| Compound | Space group | Case | Functional | Volume [Å³ per atom] |
|---|---|---|---|---|
| ordered W₀.₁₂₅Mo₀.₈₇₅ | Fm-3m | - | EAM (force field) | 17.4 |
| K3Ag3SbAs | R3m | at 1.5 GPa | r2SCAN | 27.9 |
| Nb₅Cr | Cmmm | +1% (001) biaxial strain | SevenNet-l3i5 (machine-learned potential) | 17.6 |
| Au₇AgCoSn₃ | Imm2 | - | PBEsol | 17.7 |
| CoWP2 | P63/mmc | - | LDA | 12.7 |
| Rh₃Ni₇ | C2/m | -2% (100) biaxial strain | PBEsol | 11.2 |
| La₂S₂HF | Ama2 | - | HSE06 | 18.8 |
| ZrFePd₂ | I4/mmm | - | EAM (force field) | 15.9 |
| CdInGaGeN₄ | I-4 | -2% axial strain in the [100] direction | HSE06 | 13.1 |
| Co₂Ni₃Cu₂Al₇ | Amm2 | - | MACE-MPA-0 (machine-learned potential) | 12.1 |
| MnFe₂Co₄Pt₂ | P3m1 | +1% (0001) biaxial strain | PBEsol | 12.2 |
| C₄H₅N₃Se | P-1 | at a pressure of 4.5 GPa | PET-OMat-S+D3(BJ) (machine-learned potential) | 8.9 |
| TaRh₂ | Immm | - | r2SCAN | 15.1 |
| BaSr₂SnO | P4/mmm | - | MACE-MPA-0+D3(BJ) (machine-learned potential) | 28.7 |
| Cs3ErV2O8 | P-3m1 | - | r2SCAN | 19.1 |
| CoCu₃Sn₄ | P-3m1 | - | r²SCAN+rVV10 | 17.8 |
| RhAlCu₂ | Pmm2 | -2% (001) biaxial strain | r2SCAN | 12.6 |
| ordered Sn₀.₅Ge₁.₅C₃ | Imm2 | - | r2SCAN | 11.5 |
| Zr₂Co₃Ni | R-3m | - | BEEF-vdW | 13.9 |
| Fe₆Al₂PN | C2/m | - | r2SCAN | 11.9 |
| Sr2Cu2O5 | Pbam | +1.2% uniaxial strain along [100] | PET-OMAD-S (machine-learned potential) | 12.2 |
| Nb₂MoGa₂ | P4/mbm | - | PBEsol | 15.9 |
| Ga₃BAs₄ | P3m1 | - | PBEsol | 20.4 |
| HgCd₃S₂Se₂ | R3m | - | HSE06 | 27.4 |